Calculated properties

Formula, Symmetry, System, Functional, Result, experiment
Ba2MnZn2As2O2, I4/mmm, spins alternating (101) planes, DFT-PBEsol, ρ 6.404 g/cm^3; nearest-neighbor distance averaged over all atoms 2.435 angstrom, -
Sc4Sb2AsP, P-3m1, -, DFT (r2SCAN), ρ 4.879 g/cm^3; nearest-neighbor distance averaged over all atoms 2.774 angstrom; lattice parameter a 3.959 angstrom; c-axis lattice parameter 13.27 angstrom; avg. 1NN shell distance (Sc site) 2.791 angstrom, -
tetragonal BaSrHf2O6, "P4/mmm, no. 123", -, DFT (r2SCAN), ρ 7.965 g/cm^3; nearest-neighbor distance averaged over all atoms 2.229 angstrom; lattice parameter a 4.134 angstrom; c-axis lattice parameter 8.268 angstrom; average Sr-site bond length (4 nearest neighbors) 2.886 angstrom, -
tetragonal Cs2NaVClF5, "I4mm, no. 107", -, hybrid DFT (HSE06), ρ 3.977 g/cm^3; nearest-neighbor distance averaged over all atoms 2.279 angstrom; lattice parameter a 6.485 angstrom; c-axis lattice parameter 9.336 angstrom; average V-site bond length (5 nearest neighbors) 1.952 angstrom, -
monoclinic Co3Ni2Cu, "C2/m, no. 12", -, DFT (r2SCAN), ρ 9.180 g/cm^3; nearest-neighbor distance averaged over all atoms 2.443 angstrom; lattice parameter a 8.228 angstrom; lattice constant b 2.482 angstrom; c-axis lattice parameter 6.974 angstrom; conventional unit cell angle β 114.7 °, -
trigonal SrNb2Se6, "P-31m, no. 162", -, hybrid DFT (HSE06), ρ 4.861 g/cm^3; nearest-neighbor distance averaged over all atoms 2.625 angstrom; lattice parameter a 6.655 angstrom; c-axis lattice parameter 6.654 angstrom; average Se-site bond length (2 nearest neighbors) 2.560 angstrom, -
tetragonal P, "P42/mnm, no. 136", -, rev-vdW-DF2, ρ 2.885 g/cm^3; nearest-neighbor distance averaged over all atoms 2.089 angstrom; lattice parameter a 3.526 angstrom; c-axis lattice parameter 5.736 angstrom; avg. 1NN shell distance (P site) 2.089 angstrom, P (P4 molecular solid): density 1.82 g/cm³ (298 K)
triclinic Al5GaN5As, "P1, no. 1", -, hybrid DFT (HSE06), ρ 3.990 g/cm^3; nearest-neighbor distance averaged over all atoms 1.942 angstrom; lattice parameter a 4.610 angstrom; lattice constant b 5.592 angstrom; c-axis lattice parameter 6.503 angstrom; average N-site bond length (4 nearest neighbors) 1.942 angstrom, -
monoclinic BaCdIn, "C2/m, no. 12", -, DFT (r2SCAN), ρ 6.209 g/cm^3; nearest-neighbor distance averaged over all atoms 3.166 angstrom; lattice parameter a 12.04 angstrom; lattice constant b 5.230 angstrom; c-axis lattice parameter 8.566 angstrom; conventional unit cell angle β 133.7 °, -
trigonal SiSeO, "P31, no. 144", -, DFT (r2SCAN), ρ 3.498 g/cm^3; nearest-neighbor distance averaged over all atoms 1.837 angstrom; lattice parameter a 5.741 angstrom; c-axis lattice parameter 6.140 angstrom; average Si-site bond length (2 nearest neighbors) 1.637 angstrom, -
orthorhombic La4Au3Li, "Pmm2, no. 25", -, DFT-PBEsol, ρ 8.955 g/cm^3; nearest-neighbor distance averaged over all atoms 3.031 angstrom; lattice parameter a 3.946 angstrom; lattice constant b 4.772 angstrom; c-axis lattice parameter 11.36 angstrom; average Li-site bond length (9 nearest neighbors) 3.128 angstrom, -
triclinic C12H12P2S2, "P-1, no. 2", at p = 3 GPa, HSE06+D3, ρ 1.754 g/cm^3; nearest-neighbor distance averaged over all atoms 1.220 angstrom; average P-site bond length (2 nearest neighbors) 1.721 angstrom, -
monoclinic Mn2V2O7, "C2/c, no. 15", -, DFT (r2SCAN), ρ 3.602 g/cm^3; nearest-neighbor distance averaged over all atoms 1.758 angstrom; lattice parameter a 7.420 angstrom; lattice constant b 8.457 angstrom; c-axis lattice parameter 10.14 angstrom; conventional unit cell angle β 110.3 °, "Mn2V2O7 (thortveitite type, C2/m): density 3.8 g/cm³ (X-ray)"
orthorhombic Cu3Ag, "Pmmn, no. 59", -, DFT (r2SCAN), ρ 9.565 g/cm^3; nearest-neighbor distance averaged over all atoms 2.554 angstrom; lattice parameter a 4.274 angstrom; lattice constant b 5.261 angstrom; c-axis lattice parameter 4.610 angstrom; average Ag-site bond length (12 nearest neighbors) 2.652 angstrom, -
triclinic MgCdZnSe2S, "P1, no. 1", "P1 configuration, 50% heteroatomic pairs", hybrid DFT (HSE06), ρ 4.369 g/cm^3; nearest-neighbor distance averaged over all atoms 2.471 angstrom; lattice parameter a 8.229 angstrom; lattice constant b 8.229 angstrom; c-axis lattice parameter 9.272 angstrom, -
orthorhombic Mo5Pd, "Cmmm, no. 65", -, DFT (r2SCAN), ρ 10.42 g/cm^3; nearest-neighbor distance averaged over all atoms 2.697 angstrom; lattice parameter a 4.397 angstrom; lattice constant b 13.14 angstrom; c-axis lattice parameter 3.234 angstrom; avg. 1NN shell distance (Mo site) 2.882 angstrom, -